Simulation summary

- ordered Ga₀.₅Al₀.₅Sb (No. 115), gallium-site vanadium, chemically ordered alloy: HSE (remark: spin-orbit coupling matters here, and is left out; less sure for a partly filled d or f shell; this method missed its lab check) charge-state transition level (0/1−) referenced to the VBM 0.74 eV, charge-state transition level (0/1−) under the CBM 0.35 eV
- an O vacancy near the interface of Si4O5N2 on Si(001), 1.3 Å into the Si from interface 2, total charge +1, reaction: Si-H-Si → Si-Si + H on a nearby anion: HISS (remark: one path at one site in one model; the products have a lower arrangement; not checked against measurements) back-reaction barrier, Eb,rev 0.92 eV, reaction energy 0.64 eV
- Si–O bond cleavage in SiF₃-OSi(OH)₃ (a cluster model of SiO₂) by H₂O₂ in aqueous solution with the reagent's O–O bond left intact, plus 3 explicit H2O, etchant conc. 1 M, proceeding associatively: ωB97M-V/SMD//B3LYP-D4 (remark: this method missed its lab check) gas-phase electronic energy component of the Gibbs free energy of activation at 25 °C -12.4 kJ mol⁻¹, implicit solvation contribution to the free energy barrier at 25 °C -1.8 kJ mol⁻¹, ZPE part of the Gibbs barrier (25 °C) 6.1 kJ mol⁻¹, ΔH_therm contribution to ΔG‡(25 °C) -7.3 kJ mol⁻¹, entropic contribution (−TΔS‡) to the Gibbs free energy of activation at 25 °C 71.5 kJ mol⁻¹
- monoclinic ZrO2 (P21/c), Au on Zr's site, net spin 0 μB at charge +1 and 1 μB at charge 0: HISS (remark: one charge is never the lowest (negative U); one vibration describes it poorly; from an extrapolated curve; such values missed their lab check) Huang–Rhys factor on the q = +1 potential energy surface, starting from the q = 0 structure 46
- amorphous HfO2 with 6.7 OH per nm², then modified (added HCl: 0.8 per nm²), recoil ejection of HfCl from the surface, entire HfCl fragment knocked perpendicularly away from the surface, initially held by 6 Hf–O bonds with its Hf atom 3.26 Å lower than the highest atom, lateral cell area 1.19 nm², 0 K: r²SCAN (remark: not checked against measurements; a learned potential made the glass) E_removal (neutral HfCl to infinite separation, unrelaxed) 21.04 eV
- amorphous ternary oxide containing gallium and zinc in a mole ratio of 5 to 1, Ga atom (bonded to 4 O; 3.36 Å from the defect) at interstitial H (charge -1; as a hydroxyl; nearest metals Ga at 2.2 Å, Zn at 2.5 Å, Ga at 2.5 Å, Ga at 2.7 Å and Ga at 3.1 Å): r²SCAN (remark: not checked against measurements; a learned potential made the glass; metals trap two of the electrons; includes a lasting rearrangement of the glass; without the cell's charged background, about 0.2 eV higher per unit of positive charge; with the core hole its sign may differ) initial-state ΔBE(Ga 1s) vs. the Ga mean in the defect-free film -0.17 eV, Ga 1s binding energy shift in the initial-state approximation, relative to the same atom without the defect -0.14 eV
- amorphous ternary oxide containing gallium and zinc in a mole ratio of 2 to 1, Ga atom (neighbours O at 1.81, 1.84 and 1.91 Å; H at 1.54 Å; nearest metal Zn at 3.03 Å; 1.54 Å from the defect) at an O vacancy holding one H (charge +1; as H on metal; the missing O was bonded to 2 Ga and 1 Zn; nearest metals Ga at 2.1 Å, Zn at 2.4 Å, Ga at 2.5 Å, Ga at 2.6 Å and Zn at 3.2 Å): r²SCAN (remark: such values missed their lab check; a learned potential made the glass) nuclear quadrupole coupling constant C_Q of ⁷¹Ga 26.6 MHz, asymmetry parameter η of the electric field gradient tensor 0.46
- interstitial O in the SiO₂/Si(110) interface region, bonded to 2 Si (charge 0) or 2 Si (charge -2), 1.2 Å into Si from interface 2: HSE (remark: one site in one model) net spin polarization N↑ − N↓ in charge state 0 0.00 μB, distance from the O atom to its nearest bonded neighbor, Si, in the 0 charge state 1.608 Å, IAO charge of the O atom, charge state 0 -0.90 e
- interstitial O near the interface of amorphous HfO2 on amorphous Al2O3, 0.3 Å into the amorphous Al2O3 from interface 2, bonded to 2 Al + 1 Hf at charge 0, bonded to 2 Al + 1 Hf at charge -2: HSE (remark: one site in one model) net spin polarization N↑ − N↓ in charge state -1 1 μB, distance from the O atom to its nearest bonded neighbor, Al, in the -1 charge state 1.841 Å, IAO charge of the O atom, charge state -1 -0.82 e, max. Hirshfeld spin per atom (O, q = -1) 0.46 μB
- amorphous In-Ga oxide (In:Ga = 1:1), O atom (bonded to 2 In and 1 Ga; 3.30 Å from the defect) at an O vacancy with one H 3.2 Å away (charge -1; as H on metal; the missing O was bonded to 1 In and 2 Ga; the metals nearest to the vacant site are In at 1.7 Å, Ga at 1.7 Å, Ga at 2.2 Å, Ga at 2.6 Å and Ga at 3.5 Å): LAK on r2SCAN geometries (remark: such values missed their lab check; a learned potential made the glass; metals trap two of the electrons, and in HSE06 such forms are almost never as stable as charge +1; includes a lasting rearrangement of the glass) C_Q (e²qQ/h) of ¹⁷O 3.53 MHz
- rocksalt-structured GaN with 12.5% of its cation sites taken by Be and 12.5% by Sn, relaxed lattice parameters and positions (zero stress), one Ga₃₆Be₆Sn₆N₄₈ SQS, no configurational averaging: r2SCAN+rVV10 unit-cell volume per cation site 19.46 Å³
- aqueous cleavage of the Si-N bond of Si(OSi(OH)3)(OH)2-NHSiH3 (a cluster model of nitride with silica on it) by OH⁻ with N(CH3)4⁺, 1 M pre-complexed etchant, +3 explicit H2O, associative route: r2SCAN-D4/SMD//B3LYP-D4 (remark: this method missed its lab check; ωB97M-V's Si-N barriers are far below those from measured etch rates) Gibbs free energy barrier at 25 °C (largest rise from the reactants or any preceding minimum) 48.7 kJ mol⁻¹, log10(k_Eyring/s⁻¹) per bond at 25 °C with 1 mol/L pre-associated etchant 4.3
- substitutionally Re-doped HfS₂ (P-3m1, 2.08% of Hf sites, 3.1×10²⁰ cm⁻³), charge-neutral periodic doped supercell of the layered bulk, at the pristine r2SCAN+rVV10 lattice parameters: r2SCAN+rVV10 (remark: not checked against measurements) mean linear eigenstrain of the cell -0.100 %, c-axis lattice strain upon cell relaxation -0.013 %, fractional change in lattice spacing normal to c if the supercell were relaxed -0.143 %, dopant lattice expansion coefficient β = (Δa/a)/N -3.21 Å³, computed change in Eg due only to the lattice strain from the dopants -0.010 eV
- intermediate of the gas-phase ligand exchange Rh(C2H4)2(acac) + GeH4 → RhH(C2H4)2 + GeH3OC(CH3)(CHC(CH3)(O)), singlet, whose only reacting bonds are the old Rh-O and the new Rh-H; acac: acetylacetonate: ωB97X-D3(BJ) entropy difference ΔS vs. free reactants (298 K, 1 bar) -132.8 J/(mol K), r_Rh–Ge (extra reactant–reactant bond) 2.40 Å, Mayer bond index of the additional Rh–Ge bond joining the two reactants 0.85, r_C–Ge (extra reactant–reactant bond) 2.73 Å, Mayer bond index of the additional C–Ge bond joining the two reactants 0.12, sum of Hirshfeld charges on the atoms of the first reactant 0.16 e
- TiSi₂ (No. 63), Sᵢ migration, kick-out path with S replacing lattice Si, fastest axis [001], S₂ pressure of 1 bar, dilute limit, compound formation neglected: r2SCAN + harmonic transition-state theory (remark: not checked against measurements; an unconverged hop may be higher) log₁₀[Φ/(atoms m⁻¹ s⁻¹)] at 100 °C -52.4, log₁₀[Φ/(atoms m⁻¹ s⁻¹)] at 400 °C -21.3, log₁₀[Φ/(atoms m⁻¹ s⁻¹)] at 800 °C -6.8
- Co(iPr-dad)2 adsorbed on Co/Si-terminated CoSi(100) precovered with 3.8 I per nm², 1.56 nm² cell, iPr-dad: 1,4-diisopropyl-1,4-diazabutadiene: RPBE//rev-vdW-DF2 (remark: the same calculation in rev-vdW-DF2 missed its lab check on clean surfaces; the search may have missed a lower arrangement of the layer; it binds differently on the clean surface) E_ads − E_ads(clean surface), positive if weaker -0.08 eV
- a-SiO₂ (4.1 OH/nm²), band of the C-C stretch of CH3 bonded to C (mixed with the rock of CH3 bonded to C; N-C stretch of CH3 bonded to N; the higher in wavenumber of 2 such; one mode per cell) at the reacting site after the step (O)2Hf(NEtMe)2* + H2O → (O)2Hf(NEtMe)(OH)* + HNEtMe (earlier: Hf(NEtMe)4 binds at O-H and loses NEtMe as HNEtMe, then the grafted group loses NEtMe as HNEtMe to another O-H), computational cell 1.5 nm² in area: r2SCAN+rVV10 (remark: not checked against measurements; one small patch, and a learned potential made the glass; the product may have lower forms) integrated IR absorption intensity per cell, polarised along the surface normal 68 km/mol
- zinc-blende GaAs (F-43m), C on As's site next to Ga on As's site, charge +1, atom: As with 4 Ga at 2.45 to 2.50 Å, 4.2 Å from the defect: r2SCAN ΔSCF (remark: such values missed their lab check; the ground state's spin is unsure; one k-point can split like atoms by about 0.3 eV) As 3d core-level shift (CLS) referenced to the ideal bulk crystal 0.25 eV, initial-state As 3d binding-energy shift with respect to the pristine crystal 0.37 eV, core-hole screening component of the arsenic 3d XPS chemical shift vs. the defect-free crystal -0.12 eV
- the first intermediate in the aqueous cleavage of the Si-O bond of Si(NH2)(OH)2-OSiH3 (a cluster model of silicon oxynitride) by OH⁻ with N(CH3)4⁺, 3 further explicit waters, etchant at 1 mol/L, its parts already together, associative path; at this point: adduct: ωB97M-V/SMD//B3LYP-D4 Si(central)–O(leaving) Wiberg index 0.53, IAO charge on the central Si atom 1.81 e, q_IAO(leaving O) -1.04 e
- (V_O + 2H) defect near the interface of HfSiO₄ with the Si(001) substrate, located 0.4 Å into the amorphous HfSiO₄ film from interface 1, the upper (001) silicon surface: HSE (remark: one site in one model; the passivant doesn't stay bonded at the defect; not checked against measurements) Eb relative to 2 free H atoms (positive if bound), at fixed charge q = 0 4.42 eV, dissociation energy into 2 free H atoms, Fermi level at midgap of Si 4.42 eV, energy to remove 2 H atoms to the free-atom limit, Fermi level at the bottom of the Si conduction band 4.42 eV
- TaSi₂ (No. 180), Cd dissolved, Δμi ≤ 0 and vacancy E_f ≥ 0 as the only bounds on the rich limits, no limits from other compounds: optB86b-vdW on r2SCAN geometries (remark: not checked against measurements) equilibrium interstitial diffusion activation energy Q in the Ta-rich limit, measured from its lowest-energy site 5.80 eV, equilibrium interstitial diffusion activation energy Q in the Si-rich limit, measured from its lowest-energy site 5.12 eV
- the reaction CH3CH* → CH3C* + H* on Rh(100): harmonic transition-state theory on r2SCAN+rVV10//rev-vdW-DF2 (remark: the same calculation in rev-vdW-DF2 missed its lab check on barriers) log10(k1/s⁻¹), forward step, T = 200 °C 13.0, log10(k1/s⁻¹), forward step, T = 300 °C 13.1, log10(k1/s⁻¹), forward step, T = 400 °C 13.1, log10 of the backward rate constant in site⁻¹ s⁻¹ at 300 °C and unit coverages 4.4
- CoSi₂(111) (bare, Si-Co-Si termination), Cl atom (bonded to Si and Co of the surface; one of 2 alike) of intact adsorbed SnCl4, adsorbate coverage of 0.91 per nm²: RPBE ΔSCF on r2SCAN+rVV10 geometries (remark: not checked against measurements; partly dissociated, with a bond stretched by over 18%; at best metastable, as a reacted form is lower) Cl 2p3/2 BE shift (after adding the work function of the surface without adsorbates, reference: Cl attached to Sn in SnCl₄ vapor) -2.25 eV
- bare Cu(111), C atom (in C3NiO3; bonded to O and Ni; one of 3 alike) of the adsorbed product of the step Ni(CO)4 → Ni(CO)3* + CO*, coverage 1.14 per nm²: r2SCAN on r2SCAN+rVV10 geometries (remark: the product may have lower forms) ground-state QTAIM charge of C 0.94 e, final-state Bader charge of C, including the core-hole charge 0.31 e, extra electrons in the adsorbate's Bader volumes with the core hole relative to the ground state (overestimate of charge transfer) 0.89
- N_O + H near the interface of amorphous Al₂O₃ on amorphous InGaZn₄O₇, z = 2.2 Å into amorphous InGaZn₄O₇, with z = 0 at interface 1: r²SCAN (remark: one site in one model; shallow levels aren't counted; the passivant doesn't stay bonded at the defect; includes a wider rearrangement of the stack; a more oxidized form may be more stable; its depth differs with its charge) lowest-formation-energy charge state with the Fermi level at the valence band edge of amorphous InGaZn₄O₇ 6 e, stable charge state at the CBM of amorphous InGaZn₄O₇ 0.00 e
- cubic BAs (F-43m), interstitial Fe, charge +1, 3 unpaired electrons, no free-carrier scattering, 1e20 defects/cm³: r2SCAN + T-matrix and Boltzmann transport (remark: this method missed its lab check on dopants that give free carriers; leaves out scattering by the defect's spin or reorientation; rough, as its electronic state depends on the k-points) average inverse phonon lifetime due to defects at 1.5 THz 0.30 ns⁻¹, average inverse phonon lifetime due to defects at 2 THz 1.1 ns⁻¹, average inverse phonon lifetime due to defects at 3 THz 9.7 ns⁻¹, average inverse phonon lifetime due to defects at 4 THz 93 ns⁻¹, average inverse phonon lifetime due to defects at 6 THz 81 ns⁻¹, average inverse phonon lifetime due to defects at 8 THz 60 ns⁻¹
- adsorbate-free wurtzite-structure ZnO(10-10), ordered monolayer of the thiol C6H5F9S (R-SH → RS* + H*, R = 1H,1H,2H,2H-perfluorohexyl, H* on a surface anion), 2.39 molecules per square nanometre, with 2 in the computational cell: rev-vdW-DF2 number of gauche torsions along the tails, Ng 0 per cell, average number of bonds between adsorbate and surface, Nb 2 per molecule, mean S_ads–Zn_surf bond length 2.40 Å
- cubic Y₂O₃ (No. 206), silicon–nitrogen defect pair (Si_Y–N_O), charge +4, C1 symmetry, local vibrational mode: the 4th highest of 6: r²SCAN (remark: its lab check passed, but had no case like this) ²⁸Si→³⁰Si isotope shift of the harmonic frequency for the defect's Si atom -4.1 cm⁻¹, change in harmonic vibrational frequency on ¹⁵N labelling of the ¹⁴N atom of the defect -1.9 cm⁻¹, change in harmonic vibrational frequency on ¹⁸O labelling of one ¹⁶O lying 1.65 Å from the Si of the defect -23.9 cm⁻¹
- amorphous HfSiO4, reaction Si-O + NH3 → Si-NH2 + H-O of one molecule with one Si-O bond, at one 1.62 Å bond picked as typical, with the attacked Si bonded to 4 O, and the leaving O to 2 Si at an angle of 138° to the bond: transition-state theory on r2SCAN+rVV10 (remark: not checked against measurements; a learned potential made the glass; other bonds change too; includes the molecule's move from another atom, where it may react more easily; no tunnelling or back reaction) log10(A/s⁻¹) at 25 °C (ZPE term included in A) 16.1, log10(A/s⁻¹) at 400 °C (ZPE term included in A) 14.7, log10(A/s⁻¹) at 900 °C (ZPE term included in A) 14.3
- hexagonal La₂O₃, oxygen-site nitrogen, N↑ − N↓ equivalent to 2 μB at q = +3 and 1 μB at q = +2: r²SCAN (remark: one charge is never the lowest (negative U); this method missed its lab check) charge-state transition level (3+/2+) referenced to the VBM 0.88 eV, charge-state transition level (3+/2+) under the CBM 3.34 eV
- isolated Fe adatom on Ir(100): r2SCAN+rVV10 d_min(adatom–Ir) at the saddle point of the lowest-energy hopping path 2.33 Å, perpendicular height at the transition state for the most favourable hop, referenced to the clean surface's highest atom 1.85 Å, Bader partial charge at the lowest-barrier hop's transition state 0.66 e, absolute Hirshfeld spin moment of the adatom at the saddle point of the easiest hop 3.60 μB
- thermal ALD of NiAl on Al/Ni-terminated NiAl(110) from Ni(dmap)2, then AlH3(N(CH3)3), doses: 10 Pa for 2 s then 100 Pa for 10 s, with 5 s purges, dmap: 1-dimethylamino-2-propoxide: a mean-field microkinetic model on optB88-vdW//rev-vdW-DF2 (worse than guessing on published processes) (remark: this model missed its lab check; growth from the precursor alone may be false; the model has no sink for the precursor's carbon, so any that stays limits growth; unlimited, CVD-like growth from an endless supply of gas, off the film's composition, with solid Al2O3 favoured; the co-reactant alone keeps depositing its own metal) net Al loading per cycle at T = 200 °C 1.3e+07 atoms/nm², net Ni loading per cycle at T = 200 °C 5.0 atoms/nm²